Computed values

When the reaction 1/2 F2(g) → F(surface) on initially bare Ag(100), after adsorbing 3.0 F per nm² (1.33 nm² cell) is calculated with RPBE//r2SCAN+rVV10 (remark: r2SCAN+rVV10 missed its lab check), the mean energy change of the reaction on going from zero to this coverage is -2.33 eV and the mean differential reaction energy over the coverage step from 0.8 per nm² to this coverage is -2.34 eV.
When the [TeO(C<sub>6</sub>H<sub>5</sub>O<sub>7</sub>)(OH)<sub>3</sub>]²⁻ dianion in the aqueous phase (octahedral, singlet, ligand bound by 1 alcohol O and 1 carboxyl O, protonated at carboxyl O; ligand, in any protonation state: citrate) is calculated with ωB97M-V/SMD//B3LYP-D4 with no outer waters, the Wiberg bond index (WBI) of the Te–O(alcohol) bond to the ligand is 0.52, the Te-O(carboxyl) bond order (Wiberg) is 0.39, the WBI for the terminal Te–oxo bond is 0.86, the lowest Te–OH Wiberg bond index is 0.61 and the largest Wiberg index between tellurium and any coordinated OH⁻ is 0.62.
We ran RPBE//r2SCAN+rVV10 on the reaction HBr(g) → HBr(surface, split or whole) on otherwise bare Y<sub>2</sub>O<sub>3</sub>(111) slab in the bixbyite structure carrying 1.5 adsorbed HBr per nm² (cell area 1.94 nm²) (remark: not checked against measurements) and found that its mean energy change of the reaction on going from zero to this coverage is -2.68 eV and its mean differential reaction energy over the coverage step from 0.5 per nm² to this coverage is -2.63 eV.
We ran r2SCAN on HSE06 geometries on the complex formed by O-site Cl and O-site N in monoclinic Ga<sub>2</sub>O<sub>3</sub> (charge +1, spin 1/2, on the O site with 3 Ga at a mean 1.91 Å and the O site with 3 Ga at a mean 1.87 Å, about C1 symmetry, nucleus: Ga with 4 O at 1.82 to 1.88 Å, 3.4 Å from the atom with the most spin) and found that its e²qQ/h for ⁶⁹Ga is 17.6 MHz and its integrated spin magnetization in the atom's Voronoi volume is -0.001 electrons.
When the metathesis reaction SiHCl(CH<sub>2</sub>CH<sub>3</sub>)<sub>2</sub> + Zn(C<sub>2</sub>H<sub>5</sub>)<sub>2</sub> → SiH(CH<sub>2</sub>CH<sub>3</sub>)<sub>3</sub> + Zn(C<sub>2</sub>H<sub>5</sub>)Cl in the gas phase is calculated with ωB97M-V//ωB97X-D3(BJ) (remark: not checked against measurements), the activation enthalpy at 298 K relative to the separated reactants on the singlet surface is 96.7 kJ/mol.
We ran DFT-HSE06 on O_i in the interface region of Al<sub>2</sub>O<sub>3</sub> on As-terminated In<sub>0.5</sub>Ga<sub>0.5</sub>As(001) (3.1 Å into the In0.5Ga0.5As from interface 1, the upper As-terminated (001) face of In0.5Ga0.5As against Al2O3, bonded to 1 As + 1 Ga at charge 0, bonded to 1 Al + 1 Ga at charge -2) (remark: one site in one model; its depth differs with its charge) and found that its net spin magnetic moment in charge state -2 is 0.00 μ_B, its shortest bond distance from the O atom, to a neighbouring Al, charge state -2 is 1.728 Å and its intrinsic atomic orbital charge, O atom, q = -2 is -0.93 e.
When Si<sub>2</sub>H<sub>6</sub>(ad) → 2 SiH<sub>3</sub>(ad) on Si-terminated Mo<sub>3</sub>Si(110), precovered with 8.9 Si per nm² (A = 1.35 nm²) is calculated with r2SCAN+rVV10//rev-vdW-DF2 (remark: the same calculation in rev-vdW-DF2 missed its lab check on clean surfaces' barriers; it binds differently on the clean surface; the clean surface's value is doubtful), the transition-state destabilization relative to the clean surface, both energies referenced to the gas (positive = less stable) is 1.99 eV.
We ran DFT-r2SCAN on Sb replacing Si at the CoSi<sub>2</sub>(111)/Ta(110) coincidence interface (Si-terminated CoSi<sub>2</sub>, bcc Ta) (solute coverage 1 atom per 1.22 nm², 5:8 coincidence cell, 24.7° rotation, Ta strained 0.5% and -1.5%) (remark: this method missed its lab check; an idealized interface, with no sites tried inside the Ta; the conductor would break within itself first) and found that its Rice-Wang embrittlement energy per solute atom, signed negative for embrittlers and positive for cohesion enhancers, solute ending up on the Ta fracture surface is -2.26 eV and its ΔW<sub>sep</sub> (solute on the Ta fracture surface) is -0.30 J/m2.
We ran binary-encounter-Bethe (BEB) theory on G0W0 levels//ωB97X-D3(BJ) on gaseous InF(NH2)2 (name: diamidofluoroindium) (remark: this method missed its lab check) and found that its peak electron-impact total ionization cross section (TICS) is 10.9 Å².
When an O atom (neighbours In at 2.08 Å (which has 5 O), In at 2.16 Å (5 O), In at 2.23 Å (5 O), In at 2.24 Å (4 O); 2.61 Å from the defect) at an O vacancy (charge 0; the missing O was bonded to 4 In; nearest metals In at 1.7 Å, In at 2.0 Å, In at 2.3 Å, In at 2.7 Å and In at 3.4 Å) in In<sub>2</sub>O<sub>3</sub> in the amorphous phase is calculated with r2SCAN with half a core hole (remark: such values missed their lab check; a learned potential made the glass), the ΔE<sub>onset</sub> (O K-edge XAS, relative to the same atom without the defect) is -0.17 eV and the O K-edge XAS spectral centroid relative to that of the same atom in the absence of the defect is 0.05 eV.
When a Ga atom (bonded to 4 O; 2.64 Å from the defect) at interstitial H (charge -1; as a hydroxyl; nearest metals Ga at 2.5 Å, Ga at 2.5 Å, Ga at 2.6 Å, Ga at 2.6 Å and Ga at 3.0 Å) in amorphous indium gallium oxide with an atomic In:Ga ratio of 1:5 is calculated with DFT-r2SCAN (remark: such values missed their lab check; a learned potential made the glass; metals trap two of the electrons, and in HSE06 such forms are almost never as stable as charge +1), the NQCC C_Q for Ga-71 is -13.8 MHz and the EFG asymmetry parameter η is 0.73.
When P in an interstitial position in orthorhombic HfO<sub>2</sub> [Pca2<sub>1</sub>] is calculated with r2SCAN with HSE06 band edges (remark: a lower state may be missing; the guest may have taken a host atom's site), the lowest stable charge state q is -3 e.
When the aqueous conversion of [WO3(C2H4NO2)(C2H5NO2)]⁻ (distorted octahedral, singlet, ligand bound by 1 amine N and 2 carboxyl O, protonated at amine N) to [WO2(C2H4NO2)(C2H5NO2)(OH)2]⁻ (octahedral, singlet, ligand bound by 1 amine N and 1 carboxyl O, protonated at amine N) (balanced by liquid water; ligand, in any protonation state: glycinate) is calculated with r2SCAN-D4/SMD//B3LYP-D4 with no outer waters (remark: not checked against measurements), the ΔG°(25 °C) is 15.1 kJ/mol.
When a near-interface Ga dangling bond with three N back-bonds at SiO<sub>2</sub> on both polar faces of Al<sub>0.25</sub>Ga<sub>0.75</sub>N (0.6 Å into the Al0.25Ga0.75N from interface 1, the metal face, (0001), of Al0.25Ga0.75N against SiO2, total charge 0, reaction: among the atoms of Ga-H + HF, a step that breaks Ga-H and O-H and forms Al-F, Ga-O, Ga-O and H-H) is calculated with r2SCAN+rVV10 (remark: one path at one site in one model; a more direct path may be much lower; may include a change elsewhere in the stack; more than one step, with one saddle converged; not checked against measurements), the barrier for the forward reaction is 0.82 eV and the backward barrier is 0.34 eV.
When the intermediate in the aqueous cleavage of the Si-H bond of Si(SiH3)3-H (a cluster model of silicon) by HF2⁻ (1 further explicit water, etchant at 1 mol/L, associative path; at this point: adduct) is calculated with ωB97M-V/SMD//B3LYP-D4, the Wiberg bond order (WBO) of the silicon–hydrogen bond to the leaving group is 0.91, the IAO charge on the central Si atom is 0.33 e, the net atomic charge of the leaving H from IAO population analysis is -0.14 e and the Wiberg index of the Si–F bond just formed is 0.25.
We ran DFT (LDA) on an α-In2Se3-type monolayer of Ga2SeTe2 (Se-Ga-Te-Ga-Te from the bottom) (the polar form is the one with its fourfold metal below, in a form with sixfold metals and the middle anion centred (AbCaB), on its own relaxed lattice) (remark: not checked against measurements; rough, as the gap is nearly or fully closed; the gap closes away from the polar form, so it's sensitive to the k-mesh) and found that its energy difference ΔE with respect to the polar phase is 51.27 meV per 5-atom cell.